Calculations on Ni4RhZn5 in P4/mmm with r2SCAN yield a plasma energy of 4.88 eV, a Fermi velocity vF (rms) of 5.47 ×10⁵ m/s, a ρλ of 12.2 ×10⁻¹⁶ Ω m², a minimum plasma frequency of 4.21 eV, a largest principal plasma frequency of 5.18 eV and a product of bulk resistivity and mean free path (ρ0λ) along the optimal axis of 10.1 ×10⁻¹⁶ Ω m².
With r²SCAN+rVV10, we obtain for LiTl2YCl6 in P21/c a lithium electric field gradient (Vzz) of 0.007 ×10²¹ V/m², a ηQ(Li) of 0.84, a magnitude of e²qQ/h at the Li site of 0.0068 MHz, a highest-frequency Li NQR line of 0.0038 MHz, a thallium electric field gradient (Vzz) of 3.73 ×10²¹ V/m² and a ηQ(Tl) of 0.83.
With r2SCAN, we obtain for rhombohedral GaIr₂RhSc₄ in R3̄m, no. 166 a reflectivity (450 nm) of 31 %, a reflectivity (550 nm) of 40 %, a reflectivity (633 nm) of 52 % and a reflectivity (650 nm) of 55 %.
Calculations on monoclinic Ge₂K₃PaTe₆ in C2/m, no. 12 with HSE06 yield a calculated Eg (direct) of 1.89 eV, a calculated band gap with SOC of 1.68 eV and a calculated SOC-corrected minimum direct gap of 1.74 eV.
With r²SCAN+U+rVV10 shifted to the HSE06 gap, we obtain for monoclinic I₆NbTi in C2/m, no. 12 a zero-frequency electronic refractive index of 2.53, an ε∞ of 6.41, a n at 589 nm of 2.15, a birefringence Δn at long wavelengths of 0.510, a birefringence Δn at 589 nm of 0.991 and a photon energy hν at the 1 per micron onset of direct absorption of 1.07 eV.
Calculations on orthorhombic AlBa₃BrS₄ in Pnma, no. 62 with r²SCAN+rVV10 shifted to the HSE06 gap yield a zero-frequency electronic refractive index of 2.12, an ε∞ of 4.48, a n at 589 nm of 2.19, a birefringence Δn at long wavelengths of 0.037, a birefringence Δn at 589 nm of 0.040 and a νd of 22.
Calculations on Y2InB2 in Cmmm with r2SCAN (remark: metallic, and in good metals electrons carry most of the heat) yield a B/G ratio of 1.36, a P-wave velocity VP of 5.32 km s⁻¹, a transverse speed of sound of 3.24 km s⁻¹, an average sound speed v_avg of 3.58 km s⁻¹, a ΘD of 404 K and a κph,min of 0.94 W/(m K).
With r²SCAN+rVV10, we obtain for monoclinic H₂Se₂Ti in C2/m, no. 12 a ⟨q_Bader⟩(Ti) of 1.71 e, a ⟨q_Bader⟩(H) of 0.00 e and a ⟨q_Bader⟩(Se) of -0.85 e.
With r²SCAN+U, we obtain for tetragonal AlMg₃₀O₃₂Ti in P4/mmm, no. 123 a depth of the other spin channel's band edge below the valence band maximum of 5.24 eV and a conduction band edge splitting ΔEc between spin channels of 0.11 eV.
With r2SCAN, we obtain for orthorhombic AgCuS₄Sn₂ in Fmm2, no. 42 an imaginary part of the interband dielectric function at 0.5 eV of 10, an imaginary part of the interband dielectric function at 0.75 eV of 3.2, an imaginary part of the interband dielectric function at 1 eV of 3.7, an imaginary part of the interband dielectric function at 1.25 eV of 5.2, an imaginary part of the interband dielectric function at 1.5 eV of 4.3 and an imaginary part of the interband dielectric function at 2 eV of 3.1.
With r²SCAN+rVV10, we obtain for monoclinic AsRb₂Tl in P2₁/m, no. 11 a ⟨q_Bader⟩(Rb) of 0.72 e, a ⟨q_Bader⟩(Tl) of -0.18 e and a ⟨q_Bader⟩(As) of -1.25 e.
Calculations on La2Zn3InAl4 in P-4m2 with r2SCAN yield a reflectivity (450 nm) of 60 %, a reflectivity (550 nm) of 58 %, a reflectivity (633 nm) of 58 % and a reflectivity (650 nm) of 58 %.
Calculations on monoclinic GeLi₂Rb₂S₄ in C2/c, no. 15 with r²SCAN+rVV10 yield a me* (DOS) of 0.64 m0, a conduction-band effective DOS at 300 K of 1.3e+19 per cm³, a splitting between the lowest and second-lowest conduction bands of 0.40 eV, a hole eff. mass of 3.1 m0, a DOS effective mass m*_DOS (holes) of 3.9 m0 and a valence band effective density of states Nv at 300 K of 2e+20 per cm³.
With r2SCAN, we obtain for orthorhombic Ni₂Sn₂TaY in Pmn2₁, no. 31 a hole effective mass along the b axis of 0.60 m0, a hole effective mass along the c axis of 1.0 m0 and a hole effective mass along [100] of 2.3 m0.
Calculations on rhombohedral AuCuNi₂Zn₄ in R3̄m, no. 166 with r2SCAN yield a Bader volume averaged over Ni sites of 12.6 Å^3, a Bader volume averaged over Cu sites of 12.4 Å^3, a Bader volume averaged over Au sites of 18.9 Å^3 and a Bader volume averaged over Zn sites of 11.5 Å^3.
With r2SCAN, we obtain for orthorhombic Au₃BiSi in Imma, no. 74 a hyperbolic spectral bandwidth Δ(ħω) of 0.00 eV and an average interband ε₂ between 800 and 2500 nm of 34.